* Ta2S5 in Pmmn, (010) slab, 15.0 Å film: PBEsol work function Φ 5.37 eV